Compound, Symmetry, Case, Method, Remark, Result
ZnMnGeO4, Pnma, (101) surface, r2SCAN, -, surface energy 1.12 J/m²
olivine-type Cd2GeO4, -, -, derived from a search for surface states (r2SCAN), may differ on a face or cut of like energy, surface-to-bulk band gap ratio (semilocal DFT) 95 %